{"compound": "(NH4)2Cd3(SO4)3(OH)2·2H2O", "space_group": "No. 36", "method": "r2SCAN+rVV10", "effective mass of electrons in the layer plane [mₑ]": 0.51, "m_e* (DOS) [mₑ]": 0.54, "effective DOS N_c (T = 300 K) [cm⁻³]": 1e+19, "energy separation to the next conduction band [eV]": 1.45, "effective hole mass [mₑ]": 13, "in-plane hole mass [mₑ]": 11}
{"compound": "Cu2CdTe3O8Cl2", "space_group": "No. 13", "method": "r2SCAN+rVV10", "effective mass of electrons in the layer plane [mₑ]": 11, "m_e* (DOS) [mₑ]": 12, "effective DOS N_c (T = 300 K) [cm⁻³]": 1e+21, "energy separation to the next conduction band of the same spin [eV]": 0.00, "effective hole mass [mₑ]": 5.8, "in-plane hole mass [mₑ]": 6.3}
{"compound": "Lu(OH)2Br", "space_group": "No. 62", "method": "r2SCAN+rVV10", "effective mass of electrons in the layer plane [mₑ]": 1.1, "m_e* (DOS) [mₑ]": 1.1, "effective DOS N_c (T = 300 K) [cm⁻³]": 2.8e+19, "energy separation to the next conduction band [eV]": 0.16, "effective hole mass [mₑ]": 2.2, "in-plane hole mass [mₑ]": 1.6}
{"compound": "HgPdS2", "space_group": "No. 15", "method": "r2SCAN+rVV10", "effective mass of electrons in the layer plane [mₑ]": 0.37, "m_e* (DOS) [mₑ]": 0.63, "effective DOS N_c (T = 300 K) [cm⁻³]": 1.3e+19, "energy separation to the next conduction band [eV]": 0.58, "effective hole mass [mₑ]": 1.6, "in-plane hole mass [mₑ]": 1.8}
{"compound": "SnHPO4", "space_group": "P21/c", "method": "r2SCAN+rVV10", "effective mass of electrons in the layer plane [mₑ]": 0.68, "m_e* (DOS) [mₑ]": 0.78, "effective DOS N_c (T = 300 K) [cm⁻³]": 1.7e+19, "energy separation to the next conduction band [eV]": 0.21, "effective hole mass [mₑ]": 1.3, "in-plane hole mass [mₑ]": 1.6}
{"compound": "C4H6Ag2F6O7S2", "space_group": "No. 2", "method": "r2SCAN+rVV10", "effective mass of electrons in the layer plane [mₑ]": 0.93, "m_e* (DOS) [mₑ]": 2.2, "effective DOS N_c (T = 300 K) [cm⁻³]": 8.2e+19, "energy separation to the next conduction band [eV]": 0.66, "effective hole mass [mₑ]": 11, "in-plane hole mass [mₑ]": 7.3}
{"compound": "SnBS3", "space_group": "P21/c", "method": "r2SCAN+rVV10", "effective mass of electrons in the layer plane [mₑ]": 0.37, "m_e* (DOS) [mₑ]": 1.3, "effective DOS N_c (T = 300 K) [cm⁻³]": 3.5e+19, "energy separation to the next conduction band [eV]": 0.00, "effective hole mass [mₑ]": 1.6, "in-plane hole mass [mₑ]": 1.3}
{"compound": "CrSeI", "space_group": "Cmcm", "method": "r2SCAN+rVV10", "effective mass of electrons in the layer plane [mₑ]": 0.49, "m_e* (DOS) [mₑ]": 2.1, "effective DOS N_c (T = 300 K) [cm⁻³]": 7.7e+19, "energy separation to the next conduction band of the same spin [eV]": 0.00, "energy separation to the opposite-spin conduction band minimum [eV]": 1.49, "effective hole mass [mₑ]": 0.37}
{"compound": "AsS2", "space_group": "C2", "method": "r2SCAN+rVV10", "effective mass of electrons in the layer plane [mₑ]": 1.4, "m_e* (DOS) [mₑ]": 1.5, "effective DOS N_c (T = 300 K) [cm⁻³]": 4.5e+19, "energy separation to the next conduction band [eV]": 0.06, "effective hole mass [mₑ]": 0.68, "in-plane hole mass [mₑ]": 0.47}
{"compound": "SnGe2Te2Se", "space_group": "Cmc21", "method": "r2SCAN+rVV10", "effective mass of electrons in the layer plane [mₑ]": 0.66, "m_e* (DOS) [mₑ]": 0.99, "effective DOS N_c (T = 300 K) [cm⁻³]": 2.5e+19, "energy separation to the next conduction band [eV]": 0.00, "effective hole mass [mₑ]": 0.56, "in-plane hole mass [mₑ]": 0.56}
{"compound": "Cu5SbCl12", "space_group": "C2/m", "method": "r2SCAN+rVV10", "effective mass of electrons in the layer plane [mₑ]": 29, "m_e* (DOS) [mₑ]": 13, "effective DOS N_c (T = 300 K) [cm⁻³]": 1.1e+21, "energy separation to the next conduction band of the same spin [eV]": 0.00, "valence band DOS mass [mₑ]": 14, "effective density of states in the valence band at 300 K [cm⁻³]": 1.3e+21}
{"compound": "IrWTe4", "space_group": "No. 8", "method": "r2SCAN+rVV10", "effective mass of electrons in the layer plane [mₑ]": 0.91, "m_e* (DOS) [mₑ]": 4.2, "effective DOS N_c (T = 300 K) [cm⁻³]": 2.2e+20, "energy separation to the next conduction band of the same spin [eV]": 0.08, "effective hole mass [mₑ]": 0.80, "in-plane hole mass [mₑ]": 1.1}
{"compound": "ZrGeF6", "space_group": "No. 67", "method": "r2SCAN+rVV10", "effective mass of electrons in the layer plane [mₑ]": 5.4, "m_e* (DOS) [mₑ]": 6.9, "effective DOS N_c (T = 300 K) [cm⁻³]": 4.5e+20, "energy separation to the next conduction band [eV]": 0.15, "effective hole mass [mₑ]": 1.8, "in-plane hole mass [mₑ]": 2.0}
{"compound": "Hg3VO2F6", "space_group": "No. 12", "method": "r2SCAN+U+rVV10", "effective mass of electrons in the layer plane [mₑ]": 0.41, "m_e* (DOS) [mₑ]": 0.42, "effective DOS N_c (T = 300 K) [cm⁻³]": 6.8e+18, "energy separation to the next conduction band of the same spin [eV]": 0.52, "energy separation to the opposite-spin conduction band minimum [eV]": 0.03, "effective hole mass [mₑ]": 9.5}
{"compound": "TiSnF6", "space_group": "P2/c", "method": "r2SCAN+rVV10", "effective mass of electrons in the layer plane [mₑ]": 4.1, "m_e* (DOS) [mₑ]": 4.1, "effective DOS N_c (T = 300 K) [cm⁻³]": 2.1e+20, "energy separation to the next conduction band [eV]": 0.13, "effective hole mass [mₑ]": 2.1, "in-plane hole mass [mₑ]": 2.2}
{"compound": "SnGeO3", "space_group": "No. 14", "method": "r2SCAN+rVV10", "effective mass of electrons in the layer plane [mₑ]": 0.64, "m_e* (DOS) [mₑ]": 0.60, "effective DOS N_c (T = 300 K) [cm⁻³]": 1.2e+19, "energy separation to the next conduction band [eV]": 0.40, "effective hole mass [mₑ]": 1.4, "in-plane hole mass [mₑ]": 1.1}